92.3SiO2-2.6Li2O-5.1TiO2 glass (mol%) by r²SCAN+rVV10 (remark: a learned potential made the glass) => density 2.281 g/cm³, Young's modulus 66.733 GPa, mean coordination of the cations 4.019, mean bond length 1.651 Å, formation energy -2.966 eV/atom